RaAuSF (P4/nmm) | DFT (PBEsol) | formation energy from the elements: -1.84 eV per atom